Compound & Space group & Case & Method & Remark & Result \\
\hline
tetragonal Co4LaB4 (001) surface & P4_2/n & 3.8 Å film & HISS & doubtful: it includes the strain energy of another functional's geometry & surface energy 2.75 J/m^2 \\
monoclinic NiVGe (001) surface & P2_1/m & 13.4 Å film & N12 & - & work function φ 4.16 eV \\